Simulation summary

elementary step BH<sub>2</sub>OC(CF<sub>3</sub>)(CHC(CF<sub>3</sub>)(O))* → BH<sub>2</sub>* + hfac* over Ru(0001), hfac: hexafluoroacetylacetonate | RPBE//rev-vdW-DF2 (remark: a lower, chelated state may have been missed) | activation barrier from the adsorbed reactant: 0.78 eV
Rh(acac)(CO)<sub>2</sub>_ad → Rh(CH<sub>3</sub>C(O)CHC(CH<sub>2</sub>)O)(CO)<sub>2</sub>_ad + H_ad on rhodium (111) bearing 11.4 preadsorbed Al per nm², 1.57 nm² cell, acac: acetylacetonate | r2SCAN+rVV10//rev-vdW-DF2 (remark: the same calculation in rev-vdW-DF2 missed its lab check on clean surfaces' barriers; the surface itself rearranges; a bond is so stretched that an adsorbate may be little more than its pieces; it may split as it lands; the layer has a lower arrangement that the search missed; the search may have missed a lower arrangement of the layer; the slab's lower magnetic state isn't used; further bonds break past the saddle) | activation barrier from the adsorbed reactant: 1.34 eV
CHCHCCH(O)CH<sub>2</sub>CH<sub>2</sub>CC* dissociation to CCHCCH(O)CH<sub>2</sub>CH<sub>2</sub>CC* + H* at the (100) surface of iridium | r2SCAN+rVV10//rev-vdW-DF2 (remark: the same calculation in rev-vdW-DF2 missed its lab check) | activation barrier from the adsorbed reactant: 0.99 eV
the reaction SiCl3OCH3* → SiCl2OCH3* + Cl* on Si-terminated ZrSi2(021) (axes c < a < b) | rev-vdW-DF2 (remark: this method missed its lab check; an adsorbed state has a lower form, perhaps behind a barrier; the saddle is mainly another motion than the bond's breaking) | activation barrier from the adsorbed reactant: 0.19 eV
the reaction CH3CC* → CH2CC* + H* on Al-terminated NiAl(100) | rev-vdW-DF2 (remark: this method missed its lab check) | activation barrier from the adsorbed reactant: 1.20 eV
dissociation of adsorbed CHCC into adsorbed CH and C2 on the (101) surface of θ-CuAl<sub>2</sub>, Al/Cu-terminated | rev-vdW-DF2 (remark: this method missed its lab check; the surface itself rearranges) | activation barrier from the adsorbed reactant: 1.42 eV
the reaction Ru(tmm)(CO)3* → Ru(CO)3* + tmm* on Al-terminated RuAl(100) precovered with 14.9 Al per nm², 1.61 nm² cell, tmm: trimethylenemethane | rev-vdW-DF2 (remark: this method missed its lab check on clean surfaces' barriers; the surface itself rearranges; an adsorbed state may be short-lived; the barrier may be far too high, as the path may not begin at the reactant's lowest pose; the layer is metastable; the path may rise further; only an estimate, as no saddle converged) | activation barrier from the adsorbed reactant: 0.86 eV
the reaction AlH3(N(CH3)3)* → AlH2(N(CH3)3)* + H* on Mo(110) precovered with 10.7 F per nm², 1.12 nm² cell | r2SCAN+rVV10//rev-vdW-DF2 (remark: the same calculation in rev-vdW-DF2 missed its lab check on clean surfaces' barriers; the layer rearranges into a higher form than its reference, and a lower one may exist; an adsorbed state may be short-lived; it may split as it lands; the layer has a lower arrangement that the search missed) | activation barrier from the adsorbed reactant: 0.07 eV